Calculated properties

Compound; Space group; System; Method; Remark; Result
Ta4N3; I4/mmm; Ti at an interstitial site, vacancy-ordered rock-salt structure; r2SCAN meta-GGA; -; "partial charge on titanium from Bader analysis 0.83 e; Ti magnetic moment 0 μ_B; defect relaxation volume 16.5 Å^3; closest Ti-N contact 2.19 angstrom; closest Ti-Ta contact 2.31 angstrom"
(100)-oriented molybdenum with 7.6 × 10¹⁴ chlorine atoms/cm² added to its bare surface; -; recoil ejection of Cl from the surface, kick along the outward normal to the Cl atom, which has 2 Cl-Mo bonds to the surface and is outermost, 0.79 nm² cell at 0 K, one trajectory after a recoil of 4.761 eV; r2SCAN molecular dynamics; -; "E_⊥(Cl) at t = 10.32 fs 3.98 eV; E_⊥(Cl) at t = 22.79 fs 2.79 eV; E_⊥(Cl) at t = 37.9 fs 1.85 eV; E_⊥(Cl) at t = 53.11 fs 1.32 eV; E_⊥(Cl) at t = 74.75 fs 0.96 eV"
TiAl; P4/mmm; L10 structure, in tension along [101], other stresses relaxed; r2SCAN meta-GGA; run without spin, though a magnetic state lies lower at the highest stress; "transverse strain along [010] at 1% tensile strain -0.5 %; transverse strain along [010] at 2.5% tensile strain -1.4 %; transverse strain along [010] at 5% tensile strain -3.2 %; transverse strain along [010] at 7.5% tensile strain -4.8 %; transverse strain along [010] at 10% tensile strain -6.3 %; transverse strain along [010] at 12.5% tensile strain -8.0 %"
amorphous Ga-Zn mixed oxide with a molar Ga-to-Zn ratio of 1:5; -; "O atom (bonded to 3 Ga; 3.53 Å from the defect) at interstitial H (charge -1; as a hydroxyl; nearest metals Ga at 2.3 Å, Zn at 2.6 Å, Zn at 2.7 Å, Ga at 2.7 Å and Ga at 3.4 Å)"; HSE06 on r2SCAN geometries; "such values missed their lab check; a learned potential made the glass; metals trap two of the electrons, and in HSE06 such forms are almost never as stable as charge +1"; ¹⁷O C_Q 5.25 MHz
amorphous mixed oxide of indium, gallium and zinc in the atomic proportions 2:1:3; -; "O atom (bonded to 2 In and 2 Zn; to 2 In and 1 Zn without the defect; 3.02 Å from the defect) at interstitial H (charge -1; as a hydroxyl; nearest metals Zn at 2.5 Å, Zn at 2.5 Å, In at 2.7 Å, Ga at 2.7 Å and Zn at 3.2 Å)"; HSE06 on r2SCAN geometries; "such values missed their lab check; a learned potential made the glass; it may ionize in a larger cell; metals trap two of the electrons, and in HSE06 such forms are almost never as stable as charge +1"; ¹⁷O C_Q 3.20 MHz
amorphous mixed oxide of indium, gallium and zinc in the atomic proportions 4:2:3; -; "O atom (bonded to 2 In, 1 Ga and 1 Zn; 3.28 Å from the defect) at interstitial H (charge +1; as a hydroxyl; nearest metals In at 2.6 Å, In at 2.7 Å, In at 2.8 Å, In at 2.9 Å and Ga at 3.1 Å)"; r2SCAN meta-GGA; "not checked against measurements; a learned potential made the glass; without the cell's charged background, about 0.2 eV higher per unit of positive charge; with the core hole its sign may differ"; "O 1s binding energy shift without final-state effects, relative to the O average in the defect-free film 0.62 eV; initial-state contribution to the O 1s binding energy shift, referenced to the same atom with no defect present 0.12 eV"
amorphous In-Ga mixed oxide with a molar In-to-Ga ratio of 1:5; -; "O atom (bonded to 1 In and 2 Ga; 2.85 Å from the defect) at an O vacancy holding one H (charge -1; as H on metal; the missing O was bonded to 1 In and 2 Ga; nearest metals Ga at 1.4 Å, Ga at 1.6 Å, In at 2.4 Å, Ga at 2.9 Å and Ga at 3.4 Å)"; r2SCAN meta-GGA; "not checked against measurements; a learned potential made the glass; metals trap two of the electrons, and in HSE06 such forms are almost never as stable as charge +1; without the cell's charged background, about 0.2 eV higher per unit of positive charge; with the core hole its sign may differ"; "O 1s binding energy shift without final-state effects, relative to the O average in the defect-free film -0.79 eV; initial-state contribution to the O 1s binding energy shift, referenced to the same atom with no defect present -0.34 eV"
amorphous SiO2 surface carrying 4.1 × 10¹⁴ OH/cm²; -; "band of the Si-O stretch of OH bonded to Si (mixed with the motion of the slab's own bonds; the lower in wavenumber of 2 such; 4 modes per cell) at the reacting site before the step O-H* + Si(nPr)(OMe)3 → O-Si(OMe)3* + C3H8, 1.5 nm² cell"; r2SCAN+rVV10; one small patch, and a learned potential made the glass; "mean bond length ⟨r⟩ of the stretching bonds 1.621 angstrom; longitudinal interatomic force constant (Cartesian IFC) of the bond 27.8 eV/Å²; relative contribution of the named vibration to the band 73 %"